Computed values

TiC (titanium monocarbide) (Fm3̄m), silicon atoms randomly occupying titanium lattice sites, 2.9 per 100 lattice sites, or 6% of the Ti sites, atoms at rest, averaged over directions by PBEsol + Kubo-Greenwood (remark: not checked against measurements; the extrapolation to zero broadening is over 20% unsure; the cells have too few levels near the Fermi level for a sure extrapolation; unreliable and perhaps mostly an artifact, as the method gives even the perfect crystal a sizable resistivity; functionals differ widely on it) => residual resistivity ρ0 18.7 μΩ·cm, residual electrical resistivity normalized by defect concentration 6.5 μΩ cm per % of sites
monoclinic HfO2 (P21/c), Ba on Hf's site next to C on O's site, charge +2, at a 3-fold site of O, C1 symmetry, local vibrational mode: the highest of 3, mainly a stretch of O-C by r2SCAN (remark: the structure may be metastable in r2SCAN) => mode kinetic energy fraction on the defect C 0.61, fraction of the mode's kinetic energy on one O atom 1.29 Å from the defect C atom 0.35, fraction of the mode's kinetic energy on one O atom 1.33 Å from the defect C atom 0.03
4H-carborundum, palladium-on-silicon substitution, on the 2b site with 4 C neighbours at a mean 1.89 Å by DD-RSH-CAM => E_ZPL (electron capture, initial charge 0) 1.74 eV, E_rel (e⁻ capture at q = 0) 0.29 eV, mean phonon energy of the q → q − 1 electron-capture transition with q = 0 84 meV, HR factor S, lower limit (e⁻ capture, charge state 0) 3.5, configuration-coordinate crossing-point barrier for electron capture by the 0 charge state 1.79 eV, luminescence peak if a centre of charge 0 captures an electron radiatively 1.45 eV
the aqueous equilibrium C6H6O2 ⇌ C6H5O2⁻ + H⁺, ligand, in any protonation state: catecholate by ωB97M-V/C-PCM//B3LYP-D4 with no outer waters and a literature proton hydration energy (remark: the same calculation in ωB97M-V/SMD missed its lab check) => pK_a at 25 °C 13.2
a-InGaZnO₄ (cooling rate 3 K/ps), nearest metal to an H on metal at an O vacancy holding one H (charge -1; with two electrons trapped on metals) by HSE06 ΔSCF on r²SCAN geometries (remark: not checked against measurements; a learned potential made the glass; most sites may ionize in a larger cell; most sites are probably less stable than at charge +1) => intersite spread in the chemical shift of the In 3d photoelectron binding energy (1σ, restricted to the 5 sites where that atom is In) 0.31 eV
bare, unpassivated (100) MgO, C atom (in C2H3O2; bonded to 3 H and C) of reacted acetic acid (split into C2H3O2 (on Mg) and H (on O)), coverage 0.71 per nm² by r²SCAN on r²SCAN+rVV10 geometries (remark: other products may be lower) => net Bader charge of the carbon atom in the ground state -0.05 e, q_Bader(C) with the core hole (hole charge included) -1.10 e, number of electrons gained by the adsorbate on core-hole formation from Bader analysis, which overestimates the charge transfer 0.08
the gas-phase reaction CoCp2 + Si(NH2)4 → Co(NHSi(NH2)3)Cp + CpH, second reactant: a molecular model of an amino group; surface modeled: silicon nitride by r²SCAN-D4//ωB97X-D3(BJ) (remark: not checked against measurements; the saddle lies below the separated products; another of the model's groups binds in the highest saddle, which may lie too low) => ΔH‡ (298 K, doublet path, vs. separated reactants) 101.0 kJ mol⁻¹
reaction Al(CH3CH(CH2)CH3)(CH2CHCH2)* → Al(CH3CH(CH2)CH3)* + CH2CHCH2* on Al/Rh-terminated RhAl(110) by harmonic transition-state theory on rev-vdW-DF2 (remark: this method missed its lab check on barriers) => log10 of the forward rate constant in s⁻¹ at 200 °C 9.9, log10 of the forward rate constant in s⁻¹ at 300 °C 10.3, log10 of the forward rate constant in s⁻¹ at 400 °C 10.5, log10 kb (s⁻¹ per site, unit coverages) at 300 °C 6.9
aqueous In-As scission with HBr as the etching species (InCl₂(H₂O)-AsH₂ cluster for InAs), 3 further explicit waters, etchant at 1 mol/L, its parts already together, a path on which the metal first binds the new group by LC-ωPBE-D3(BJ)/SMD//B3LYP-D4 (remark: this method missed its lab check; the change with temperature is unreliable; the metal has fewer neighbors than in many solids, so may react far more easily than its film; the metal may hold too few waters; ωB97M-V's barriers on metals are below measured ones) => log10 k (Eyring, per bond, k in s⁻¹, 80 °C, 1 M preassociated etchant) 7.0
clean (111) surface of copper, inhibitor layer of trimethoxy(phenyl)silane (bound by SiPh(OMe)3 → SiC9H13O3* + ½ H2), 1.48 nm² cell by optB88-vdW//r²SCAN+rVV10 (remark: r2SCAN+rVV10 missed its lab check on layers' densities and losses; the full layer is unfavourable at 200 °C and 100 Pa; this layer may not form) => saturation uptake per unit area, until sites run out or further molecules gain over 0.5 eV less than the first 2.7 molecules per nm²
amorphous InGaZnO_x (In/Ga/Zn molar ratio 5/1/6), 20 O atoms (those within 4 Å of the defect) at an O vacancy holding two H (charge 0; as two H on metals; the missing O was bonded to 2 In and 1 Ga; nearest metals Ga at 1.8 Å, In at 2.1 Å, Zn at 3.0 Å, In at 3.2 Å and Zn at 3.4 Å) by r2SCAN (remark: not checked against measurements; a learned potential made the glass; includes a lasting rearrangement of the glass) => mean initial-state chemical shift in O 1s binding energy with respect to the same sites in the defect-free host -0.21 eV
SiO(ads) → O(ads) + Si(ads) on Ru(0001) with 15.7 Si atoms per nm² preadsorbed, 1.02 nm² cell by harmonic transition-state theory on r²SCAN+rVV10//rev-vdW-DF2 (remark: the same calculation in rev-vdW-DF2 missed its lab check on clean surfaces' barriers; the layer is metastable; a lower path, on which other bonds change too, may exist; no saddle was found on the path) => log10 of the forward rate constant in s⁻¹ at 200 °C 4.8, log10 of the forward rate constant in s⁻¹ at 300 °C 6.4, log10 of the forward rate constant in s⁻¹ at 400 °C 7.6, log10 kb (s⁻¹ per site, unit coverages) at 300 °C 7.1, log10 of the reaction probability per incident gas molecule at 300 °C 0.0
clean α-Al₂O₃(0001) slab, surface O atom (bonded to 5 Al; 2.2 Å below the adsorbate-free surface's top heavy atom; one of 2 alike) beside the adsorbed product of the step HfCl4 → HfCl3* + Cl*, coverage 0.73 per nm² by r²SCAN+rVV10 (remark: the product may have lower forms) => shortest O-Al bond distance 1.89 angstrom, longest O–Al bond length 2.16 angstrom
gaseous Rh(NH2NH)(CO)4 by ωB97X-D3(BJ) (remark: a species has a lower, rearranged form) => μ_tot 2.35 D
adsorbed-state dissociation Ni(CH₃N(CH₂)CH₂CH₂N(CH₃)CH₃)Cl₂* → NiCl₂* + CH₃N(CH₂)CH₂CH₂N(CH₃)CH₃* on NiSi(111) terminated by both Ni and Si by rev-vdW-DF2 (remark: this method missed its lab check; the barrier may be far too high, as the path may not begin at the reactant's lowest pose; no saddle, as the path falls straight to the products) => proposed-path barrier height above the adsorbed initial state 0.28 eV
Cr + Ir system (two neutral atoms in free space), lowest electronic state found, relative to the separate atoms by scalar-relativistic Hartree-Fock (remark: not checked against measurements; lacks spin-orbit coupling, which matters here) => interatomic potential energy U(r) at r = 1.6 Å 9.871 eV, interatomic potential energy U(r) at r = 1.8 Å 5.119 eV, interatomic potential energy U(r) at r = 2 Å 2.330 eV
SiI2N(C(CH3)(NCH(CH3)2))(CH(CH3)2) adsorbed on Ni-terminated δ-Ni2Si(100) (axes b < a < c) by RPBE//rev-vdW-DF2 (remark: the same calculation in rev-vdW-DF2 missed its lab check) => formation energy with gas-phase CH₄, NH₃, SiH₄, HI and H₂ molecules as reference 6.68 eV
Y-substituted polar orthorhombic HfO₂ with Y on 6.25% of cation sites and 1.56% of the O sites vacant to compensate it, (111) film at -1% biaxial strain, one quasi-random Hf30Y2O63 cell, single domain, axis 1 the long one and 3 along the polarization as counted from fluorite by PBEsol (remark: not checked against measurements) => stress-form piezoelectric constant (e33) -1.33 C m⁻², stress-form piezoelectric constant (e31) -1.07 C m⁻², stress-form piezoelectric constant (e32) -1.32 C m⁻², stress-form piezoelectric constant (e15) -0.13 C m⁻², stress-form piezoelectric constant (e24) 0.68 C m⁻²
aqueous reaction NbO(OH)₂-NHNbO(OH)₂ + F⁻ (Nb–N cleavage, cluster model of an oxidized Nb nitride surface), 3 further explicit waters, etchant at 1 mol/L, a path on which the metal first binds the new group by LC-ωPBE-D3(BJ)/SMD//B3LYP-D4 (remark: this method missed its lab check; the change with temperature is unreliable; the vibrations don't confirm a saddle; the metal has fewer neighbors than in many solids, so may react far more easily than its film; the metal may hold too few waters; ωB97M-V's barriers on metals are below measured ones; forms with a further bridge, which can be much lower, were left out) => log10(k_Eyring/s⁻¹) per bond at 80 °C with 1 mol/L etchant 4.8
product adduct in the gas-phase ligand-exchange reaction of WF₆ with Al(CH₃)₂Cl to give WClF₅ and Al(CH₃)₂F, singlet by ωB97X-D3(BJ) => entropy change from the isolated reactants at 298 K and 1 bar -169.5 J/(mol K), F–Al distance for the extra bond between the two reactants 1.83 angstrom, Mayer bond order of the additional F–Al bond between the two reactants 0.55, Hirshfeld fragment charge (first reactant) -0.10 e
otherwise hydrogen-terminated Si(110) surface, band of the bend of H bonded to Ge and Si (the higher in wavenumber of 2 such; one mode per cell) at the reacting site after the step GeH3* → GeH* + H2(g) (at two bonded surface atoms (Si-GeH3 and Si-H)), 1.3 nm² cell by rev-vdW-DF2 (remark: the product may have lower forms) => vibrational frequency in the harmonic approximation 766 cm⁻¹
aqueous cleavage of the Si-F bond of Si(SiH3)3-F (a cluster model of silicon after a halogen's etch) by water (helped by F⁻), 3 further explicit waters, etchant at 1 mol/L, an alternative to the lowest path found, direct path with no adduct by ωB97M-V/C-PCM//B3LYP-D4 (remark: this method missed its lab check) => activation free energy at 25 °C (largest rise from the reactants or any earlier minimum) 60.8 kJ mol⁻¹
SiO₂ (amorphous, 4.1 surface OH per nm²), Ru atom (in a molecule with no bond to the surface; bonded to 10 C) of intact adsorbed (2,4-dimethylpentadienyl)(ethylcyclopentadienyl)ruthenium, coverage 0.69 per nm² by HSE06 ΔSCF on r²SCAN+rVV10 geometries (remark: its lab check passed, but had no case like this; one small patch, and a learned potential made the glass; the surface is metastable, as it has a lower form; its calibration, in a metal, may not carry over; less sure for a transition metal in a compound) => Ru 3d5/2 BE (vs. E_vac of the adsorbate-free surface, one-point calibration to experiment) 285.88 eV
clean (110) surface of molybdenum, N,N-dimethylaniline adsorbed, 1.12 nm² cell by rev-vdW-DF2//r²SCAN+rVV10 (remark: this method missed its lab check on desorption) => molecular adsorption energy, E(surface + molecule) − E(surface) − E(molecule) -3.22 eV
gaseous silicon tetraiodide (SiI4), I atom (bonded to Si; one of 4 alike), isolated molecule by RPBE ΔSCF on r²SCAN+rVV10 geometries => EB(I 3d5/2) (E_vac = 0, calibrated to one experimental line) 626.42 eV, I 3d5/2 core-electron binding energy shift (ΔCEBE) relative to I bound to H in an isolated HI molecule -1.14 eV
gaseous WCl5(NHMe), name: pentachloro(methylamido)tungsten by ωB97M-V without VV10//ωB97X-D3(BJ) => μ_tot 4.51 D
CH₃CHCHC adsorbate on Ir(111) by RPBE//rev-vdW-DF2 (remark: the same calculation in rev-vdW-DF2 missed its lab check) => formation energy relative to CH₄(g) and H₂(g) 4.26 eV
wurtzite aluminium nitride (P6₃mc), carbon-on-nitrogen substitution, charge -1, no free-carrier scattering, 1e20 defects/cm³, averaged over directions by HSE06 (partly with r²SCAN force constants) + T-matrix and Boltzmann transport (remark: the same calculation in r2SCAN missed its lab check on dopants that give free carriers; the defect's scattering is probably a little low; the change in the bonds probably reaches beyond the atoms calculated) => κph at 300 K for a 20 nm phonon-boundary scattering length 34.9 W/mK, κph at 300 K for a 100 nm phonon-boundary scattering length 92.2 W/mK, κph at 300 K for a 1000 nm phonon-boundary scattering length 194 W/mK
an extra Cu atom in amorphous CaMgSi2O6, mean over cells' lowest sites by HSE06 on r²SCAN geometries (remark: not checked against measurements; a learned potential made the glass) => E(2+/+) - E_VBM 1.99 eV, E(+/−) - E_VBM 4.51 eV
an isolated pair of neutral Si and Bi atoms, lowest electronic state found, head-on collision, by centre-of-mass energy by scalar-relativistic LDA (remark: not checked against measurements) => apsis of the collision at 300 eV 0.838 angstrom, apsis of the collision at 1000 eV 0.595 angstrom, apsis of the collision at 3000 eV 0.4131 angstrom
clean Si(001) 2×1, reaction GeH4(g) → GeH3* + H* (dissociative adsorption; GeH3 goes to the Ge atom and H to the Si atom) at the two atoms of one dimer (bare Si and bare Ge), 2.36 nm² cell by transition-state theory on rev-vdW-DF2//r²SCAN+rVV10 (remark: r2SCAN+rVV10 missed its lab check on barriers) => log₁₀ of the first-order rate constant for reaction from the adsorbed state, in s⁻¹, at 800 °C 10.4, log₁₀ of the first-order rate constant for reaction from the adsorbed state, in s⁻¹, at 1000 °C 10.7
the aqueous cleavage of the Si-N bond of Si(NH2)(OH)2-NH2 (a cluster model of silicon nitride) by water (helped by H3PO4), 3 further explicit waters, etchant at 1 mol/L, associative path by PBE0-D3(BJ)/SMD//B3LYP-D4 (remark: this method missed its lab check) => G_rel of the reactant complex (RC) at 25 °C, with the infinitely separated reactants set to zero -22.5 kJ mol⁻¹, first transition-state free energy referenced to the reactants at infinite separation (silicon–oxygen bond formation, 25 °C) 0.5 kJ mol⁻¹, ΔG for forming the first intermediate, an adduct, from the separate reactants at 25 °C -13.5 kJ mol⁻¹, Gibbs energy ΔG of transition state 2 (transfer of hydrogen) relative to the infinitely separated reactants at 25 °C -14.4 kJ mol⁻¹, G(INT2, adduct) − G(separated reactants) at 25 °C -20.2 kJ mol⁻¹, ΔG(TS3, 2 H transfers) vs. separated reactants at 25 °C -15.5 kJ mol⁻¹